First-principles data

- Y2CuGeBi in P63/mmc, neutral vacant Cu site, 30-atom host supercell: r2SCAN density of states within about 0.4 eV of the Fermi energy 0.195 states/eV per atom